Computed values

Q: What does TASK give for Sb on Si's site with added H near the interface of nitrided SiO2 on the polar faces of 4H-SiC (3.1 Å into the 4H-SiC from interface 1 (4H-SiC Si face (0001), SiO2 nitrided)) (remark: one site in one model; its depth differs with its charge; the same calculation in HSE06 missed its lab check)?
A: The thermodynamic transition level ε(+2/0) relative to the 4H-SiC valence band maximum is 0.63 eV.